Computed values

| compound | symmetry | case | method | remark | result |
|---|---|---|---|---|---|
| HfZrO4 | P21 | interstitial C, an ordered alloy | r²SCAN with HSE06 band edges | a lower state may be missing; the host's gap may be too narrow | transition level above valence band (-1/-2) 3.84 eV; transition level below conduction band (-1/-2) 1.87 eV |
| 2H-molybdenum diselenide | - | Sn_Mo | DD-RSH-CAM | - | transition level above valence band (0/-1) 0.50 eV; transition level below conduction band (0/-1) 0.88 eV; transition level above valence band (-1/-2) 0.97 eV; transition level below conduction band (-1/-2) 0.42 eV |